initially bare RuAl(110), after adsorbing 12.0 Br per nm², 1.00 nm² cell by RPBE//r2SCAN+rVV10 (remark: a rebuilt layer, which a real surface needn't reach; r2SCAN+rVV10 missed its lab check on level shifts; r2SCAN+rVV10's magnetism here may be an artefact) => work function 6.08 eV, change in work function from the unmodified surface 1.49 eV
wurtzite AlN [P63mc], Si on N's site, charge +2, spin 3/2, about C3v symmetry, nucleus: N with 4 Al at 1.84 to 1.91 Å, 3.17 Å from the atom with the most spin, mean of 6 alike by hybrid DFT (HSE06) => principal ¹⁴N hyperfine value (smallest in size) 1.94 MHz, principal ¹⁴N hyperfine value (middle in size) 1.96 MHz, principal ¹⁴N hyperfine value (largest in size) 5.66 MHz, core-polarization part of the isotropic ¹⁴N hyperfine coupling -1.10 MHz
Hf in place of one Ti atom 1.3 Å below the Al-terminated Al3Ti(110) surface by RPBE on rescaled rev-vdW-DF2 geometries (remark: the same calculation in rev-vdW-DF2 missed its lab check on pure metals; reference state: run without spin, though it may be magnetic) => segregation energy (from the like site 4.0 Å deep, negative if this site is favored) -0.02 eV
α-quartz SiO2, nitrogen-tin pair (N_O–Sn_Si), charge -1, atom: Sn with 1 N at 1.90 Å and 3 O at 1.95 to 1.97 Å, part of the defect by PBEsol ΔSCF on r2SCAN geometries (remark: such values missed their lab check, which had only other elements) => core-level Sn 3d binding-energy shift (relative to Sn on Si's site at charge 0) -2.05 eV
the gas-phase dissociation 4-ClC6H4NH2 → C6H5ClN (SMILES [NH]c1ccc(Cl)cc1) + H, parent molecule: 4-chloroaniline by CCSD(T)//ωB97X-D3(BJ) (remark: not checked against measurements) => bond dissociation energy at 0 K 3.86 eV
vapor-phase SiF2 insertion into a bond of SiCl4 producing SiCl3SiClF2 by ωB97X-D3(BJ) => Si-Cl distance (broken bond, in the product) 3.56 Å, Si-Cl Mayer bond order (broken bond, in the product) 0.03, Si-Si distance (new bond in the product) 2.31 Å, Si-Si Mayer bond order (new bond in the product) 0.90, Si-Cl distance (new bond in the product) 2.02 Å, Si-Cl Mayer bond order (new bond in the product) 1.24
Al cluster with 6 atoms on Al(111), most favorable adsorption geometry found, cluster unreacted with the surface by DFT-PBEsol (remark: the same calculation in r2SCAN+rVV10 missed its lab check; a larger cell may hold a lower, longer shape) => binding energy per atom against isolated adatoms (positive if bound) 0.50 eV, energy to detach one atom as an isolated adatom 0.66 eV, energy per atom relative to the bulk metal 0.34 eV, binding energy per atom against free atoms (positive if bound) 3.47 eV, energy to split into adsorbed clusters of 4 and 2 atoms 0.92 eV, energy to split into adsorbed clusters of 3 and 3 atoms 0.90 eV
the aqueous cleavage of the Zr-N bond of ZrF3-NHZr(OH)3 (a cluster model of the oxidised surface of a nitride of Zr) by HF with H3O⁺, 3 further explicit waters, etchant at 1 mol/L, its parts already together, a path on which the metal first binds the new group by ωB97M-V/SMD//B3LYP-D4 (remark: this method missed its lab check; the metal has fewer neighbors than in many solids, so may react far more easily than its film; the metal may hold too few waters; ωB97M-V's barriers on metals are below measured ones; forms with a further bridge, which can be much lower, were left out) => gas-phase electronic part of the Gibbs energy barrier at 25 °C 73.0 kJ/mol, continuum solvation part of the Gibbs energy barrier at 25 °C -5.5 kJ/mol, zero-point part of the Gibbs energy barrier at 25 °C -4.0 kJ/mol, thermal enthalpy part of the Gibbs energy barrier at 25 °C -0.5 kJ/mol, entropic (-TΔS) part of the Gibbs energy barrier at 25 °C 0.0 kJ/mol